Simulation summary

the reaction RuO(dmpd)* → Ru(dmpd)* + O* on Ru(10-11), dmpd: 2,4-dimethylpentadienyl / harmonic transition-state theory on RPBE//rev-vdW-DF2 / log10 of the forward rate coefficient in s⁻¹ at 200 °C 9.5 / log10 of the forward rate coefficient in s⁻¹ at 300 °C 10.1 / log10 of the forward rate coefficient in s⁻¹ at 400 °C 10.5 / log10(k_rev/s⁻¹) at 300 °C, per site at unit coverages 7.0
H-elimination step cyclo[CH2CH2CH2CH2CHCH]* → cyclo[CH2CH2CH2CHCHCH]* + H* on an Ir(111) slab / harmonic transition-state theory on r2SCAN+rVV10//rev-vdW-DF2 (remark: the same calculation in rev-vdW-DF2 missed its lab check on barriers) / log10 of the forward rate coefficient in s⁻¹ at 200 °C 10.8 / log10 of the forward rate coefficient in s⁻¹ at 300 °C 11.3 / log10 of the forward rate coefficient in s⁻¹ at 400 °C 11.6 / log10(k_rev/s⁻¹) at 300 °C, per site at unit coverages 4.1 / common logarithm of the reaction probability per molecule striking the surface from the gas at 300 °C 0.0
elementary step NH2N* + * → NHN* + H* on Mo(111) / harmonic transition-state theory on optB88-vdW//rev-vdW-DF2 (remark: the same calculation in rev-vdW-DF2 missed its lab check on barriers) / log10 of the forward rate coefficient in s⁻¹ at 200 °C 6.4 / log10 of the forward rate coefficient in s⁻¹ at 300 °C 7.6 / log10 of the forward rate coefficient in s⁻¹ at 400 °C 8.5 / log10(k_rev/s⁻¹) at 300 °C, per site at unit coverages 2.7
elementary step AlH(acac)* → AlH* + acac* over the Rh(111) slab, acac: acetylacetonate / harmonic transition-state theory on optB88-vdW//rev-vdW-DF2 (remark: the same calculation in rev-vdW-DF2 missed its lab check on barriers) / log10 of the forward rate coefficient in s⁻¹ at 200 °C -7.1 / log10 of the forward rate coefficient in s⁻¹ at 300 °C -3.9 / log10 of the forward rate coefficient in s⁻¹ at 400 °C -1.7 / log10(k_rev/s⁻¹) at 300 °C, per site at unit coverages 10.6